compound	space group	system	theory	remark	surface energy [J/m2]
CoPS	P21/c, #14	(100) face, 10.7 Å thick	vdW-DF3-opt1	doubtful: it includes the strain energy of another functional's geometry	0.99
CdCN2	R-3m	(11-20) surface, 15.9 Å film	DFT (r2SCAN)	-	0.57